First-principles data

Q: What does PBEsol give for randomly placed Si vacancies in TiSi (Pnma) (3.1 per 100 lattice sites, or 6% of the Si sites, begun with parallel moments) (remark: relaxed without spin)?
A: The mean size of an atom's magnetic moment is 0.00 μB and the largest size of an atom's magnetic moment is 0.10 μB.

Task: estimate the r²SCAN on PBEsol geometries result for anti-site disordering in AlSc (Pm-3m, cubic) (long-range order parameter 0.00, where 1 is ordered and 0 random, begun with parallel moments) (remark: the lattice partly rebuilt itself on relaxing; a cell changed shape, which a film might not allow; this functional tends to overestimate metals' moments; relaxed without spin).
Answer: mean size of an atom's magnetic moment 0.03 μB and largest size of an atom's magnetic moment 0.31 μB

Task: estimate the LDA on PBEsol geometries result for antisite disorder in CoSi2 (Fm-3m) (long-range order parameter 0.89, where 1 is ordered and 0 random, begun with parallel moments).
Answer: mean size of an atom's magnetic moment 0.01 μB and largest size of an atom's magnetic moment 0.62 μB

Task: estimate the LDA on PBEsol geometries result for a random distribution of V on the Ni sublattice of nickel monosilicide (Pnma, orthorhombic) (12.0 per 100 lattice sites, or 24% of the Ni sites, begun with parallel moments) (remark: a cell changed shape, which a film might not allow).
Answer: mean size of an atom's magnetic moment 0.00 μB and largest size of an atom's magnetic moment 0.08 μB